Calculated properties

| Formula | Symmetry | Case | Method | Remark | Result |
|---|---|---|---|---|---|
| USb2 | P4/nmm | silicon substituting for antimony (5-fold site), 1 in 16 | DFT-r2SCAN | - | spin polarisation near the Fermi level 0.14 %; net spin moment of the cell 0.651 μB; largest spin moment on one atom 2.091 μB |
| Ti3CrMn4 | P4/mmm | - | DFT-r2SCAN | doubtful | spin polarisation near the Fermi level -41.06 %; largest spin moment on one atom 3.176 μB |